Simulation summary

Bi substituting for Te (Bi_Te) in TaMoSe₃Te in P3m1 (1 in every 4 substituted) was studied in PBE+D3(BJ), where its unit cell dimension a equals 3.349 Å, its unit-cell parameter c equals 13.21 Å, its average distance from the dopant site to its 3 nearest neighbors equals 3.041 Å and its volume change per atom equals -0.717 %. ScAlTaNbO₈ in P2 was studied in PBE (remark: doubtful: it includes the strain energy of another functional's geometry), where its mixing enthalpy with respect to P2 Sc₂TaNbO₈ and P2 Al₂TaNbO₈ equals 19.97 meV per atom. Within PBE+D3, an ultrathin sheet of TlGaSeTe in P3̄m1 (3L) is found to have a DOS within ~0.2 eV of E_F of 0.124 states/eV per atom. Within PBEsol, HfZrO₄ (010) in P2₁/m (3.6 Å thin film) is found to have an electron affinity of 2.57 eV. Li₄MgZnSiGeO₈ in Pm was studied in HSE06, where its calculated bandgap energy equals 5.72 eV. A neutral Si vacancy in Ge3Si3N8 in R3 (28-atom cell) was studied in PBE, where its net spin magnetic moment per cell equals 4 Bohr magnetons. Within PBE0, a neutral Si vacancy in HfNiSi in I-4m2 (under -0.75% of biaxial strain in the (001) plane (on the ordered crystal's own axes), 24-atom cell) is found to have a calculated maximum gap around the Fermi energy of 0.701 eV and a calculated energy of the lowest unoccupied state relative to the highest occupied state of 0.701 eV. Within r2SCAN+rVV10, Pd₃PtGe₄ in Pm (remark: doubtful: it includes the strain energy of another functional's geometry) is found to have a formation energy of -0.46 eV/atom. A (110)-oriented surface of cubic diamond (C) (8.8 Å thick hydrogen-passivated film) was studied in PBE, where its ionisation energy equals 3.14 eV. Al₆SbPAs₄ in Cm was studied in PBEsol (remark: doubtful: it includes the strain energy of another functional's geometry), where its mixing enthalpy with respect to Imm2 Al₃PAs₂ and Imm2 Al₃SbAs₂ equals 8.722 meV per atom. Within PBEsol, Ta substituting for Mo in a sheet of SnMoS4 (25% Ta) is found to have a thickness between the outermost atoms of 3.174 Å, an average distance from the dopant site to its 6 nearest neighbors of 2.467 Å and a relative change in area per atom of 1.261 %. Within PBE, NdRh₂Si₂ (100) in I4/mmm (6.0 Å thin film) is found to have a vacuum work function of 3.72 eV.